{"compound": "SiO2 on Si0.5Ge0.5(001) strained to Si", "system": "Si dangling bond (backed by two Si and one Ge, a model of the Pb1 centre) near the interface, 1.0 Å into the Si0.5Ge0.5 from interface 1, total charge -1, reaction: Si-H → bare Si + H in a nearby bond", "method": "r2SCAN", "remark": "one path at one site in one model; the bonds that change differ from those named; the same calculation in HSE06 missed its lab check", "energy of the transition state relative to the neutral passivated site alone and an electron at the conduction edge of Si0.5Ge0.5 [eV]": 2.37, "energy of the final state relative to the neutral passivated site alone and an electron at the conduction edge of Si0.5Ge0.5 [eV]": 2.07}